DFT results

tantalum niobium phosphide (TaNb2P3) in P-6m2, #187
functional: GGA-PBE
energy of formation: -1.0 eV per atom

CsVSiO4 in P63, #173
functional: PBE+U
energy of formation: -2.7 eV per atom

BiAsPI in P3m1, #156
functional: DFT-LDA
remark: doubtful: it includes the strain energy of another functional's geometry
energy of formation: -0.2 eV per atom

tetragonal SRO327
functional: GGA-PBE
energy of formation: -2.0 eV per atom

ordered GeS0.25Se0.75 in Cm, #8
functional: r²SCAN
remark: doubtful: it includes the strain energy of another functional's geometry
energy of formation: -0.2 eV per atom

olivine-type beryllium aluminum oxide
functional: MACE-MPA-0 (machine-learned potential)
energy of formation: -3.1 eV per atom
experiment: formation enthalpy = -2301.2 kJ/mol, or -3.4072 eV/atom (orthorhombic, 298 K)

ordered SnS1.75Se0.25 in P3m1, #156
functional: PET-OMat-S+D3(BJ) (machine-learned potential)
energy of formation: -0.5 eV per atom

ordered Hf0.5Zr0.5O2 in Pban, #50
functional: SCAN
remark: doubtful: it includes the strain energy of another functional's geometry
energy of formation: -3.9 eV per atom

ordered Cd0.75Mg0.25Se0.75Te0.25 in P3m1, #156
functional: PET-OMAD-S (machine-learned potential)
energy of formation: -0.6 eV per atom

Zr3Co3GeSi2 in P-6, #174
functional: GGA-PBE
remark: doubtful: it includes the strain energy of another functional's geometry
energy of formation: -0.7 eV per atom

ordered Cd2MnSe1.5Te1.5 in Pm, #6
functional: PET-OMat-S+D3(BJ) (machine-learned potential)
energy of formation: -0.4 eV per atom

SrZrO2Te in P4/mmm, #123
functional: r2SCAN+D3(BJ)
energy of formation: -2.4 eV per atom

B3SbP2 in Cc
functional: GGA-PBE
energy of formation: -0.1 eV per atom

Ca3PCl3 in Pm-3m
functional: PET-MAD-S 1.6 (machine-learned potential)
energy of formation: -2.3 eV per atom

ordered Nb0.4Ta0.6C in C2/m, #12
functional: PET-MAD-S 1.6 (machine-learned potential)
energy of formation: -0.7 eV per atom

Na4FeGaO5 in Cmcm
functional: PBE+U
energy of formation: -1.8 eV per atom

Pt3SSe5 in P3m1, #156
functional: r²SCAN
remark: doubtful: it includes the strain energy of another functional's geometry
energy of formation: -0.4 eV per atom

W6CdSiSe6 in P-6, #174
functional: DFT-LDA
remark: doubtful: it includes the strain energy of another functional's geometry
energy of formation: 0.0 eV per atom

Pb4SnS3Te2 in I4mm
functional: TPSS
remark: doubtful: it includes the strain energy of another functional's geometry
energy of formation: -0.4 eV per atom

strontium silver lead oxide (SrAg4PbO4) in C2, #5
functional: r2SCAN+rVV10
remark: doubtful: it includes the strain energy of another functional's geometry
energy of formation: -0.9 eV per atom

ordered Zr0.75Ti0.25C in Pm-3m, #221
functional: DFT-LDA
remark: doubtful: it includes the strain energy of another functional's geometry
energy of formation: -0.9 eV per atom

MgZnSiO4 in Imma
functional: GGA-PBEsol
energy of formation: -2.4 eV per atom

ordered LiBr0.5Cl0.5 in Fd-3m, #227
functional: PBEsol+D3
remark: doubtful: it includes the strain energy of another functional's geometry
energy of formation: -1.9 eV per atom

vanadium molybdenum nitride (VMo2N3) in R32, #155
functional: GGA-PBEsol
remark: doubtful: it includes the strain energy of another functional's geometry
energy of formation: -0.8 eV per atom

barium tin sulfide (BaSnS3) in P63/mmc, #194
functional: GGA-PBE
energy of formation: -1.0 eV per atom

ordered HfSi1.5Ge2.5 in I-4m2, #119
functional: rev-vdW-DF2
energy of formation: 0.3 eV per atom

beta-Sn3N4 in P63/m
functional: GGA-PBE
remark: doubtful: it includes the strain energy of another functional's geometry
energy of formation: 0.4 eV per atom

Hf3SnO8 in I-42m
functional: GGA-PBE
energy of formation: -2.9 eV per atom

Mn-Pt-Pd compound Mn2PtPd5 in P4/mmm, #123
functional: r²SCAN
energy of formation: -0.4 eV per atom

V3RuCN3 in P3m1, #156
functional: SevenNet-l3i5 (machine-learned potential)
energy of formation: -0.6 eV per atom

hafnium niobium nitride (Hf3NbN4) in R-3m, #166
functional: RPBE
remark: doubtful: it includes the strain energy of another functional's geometry
energy of formation: -1.4 eV per atom

CuPt-ordered In2AsSb in R3m
functional: GGA-PBE
energy of formation: -0.2 eV per atom